With harmonic transition-state theory on rev-vdW-DF2, we obtain for SiHCl3* dissociation to SiHCl2* and Cl* on CH3CH(CH3)O-precovered (4.4 nm⁻²), Si-terminated C54-TiSi2(111) (1.36 nm² cell) (remark: this method missed its lab check on clean surfaces' barriers; the layer has a lower arrangement that the search missed; the surface itself rearranges; counts from the reactant's rearranged layer; the search may have missed a lower arrangement of the layer; the barrier may be too low, as DFT didn't follow the whole path; a lower path may have been missed) a log10 of the reaction probability per collision from the gas (300 °C, if the layer doesn't block it) of -15.8.

Calculations on the fluorine–nitrogen-vacancy complex in the vicinity of the Si(001)–Si2N2O interface (0.2 Å into the Si from interface 1) with HSE06 (remark: one site in one model) yield a net spin moment (charge state +1) of 1 μB, a length of the F atom's shortest bond, to Si (charge state +1) of 1.650 Å, an intrinsic atomic orbital (IAO) charge of the F atom (charge state +1) of -0.49 e and a largest Hirshfeld spin of one atom, on Si (charge state +1) of 0.42 μB.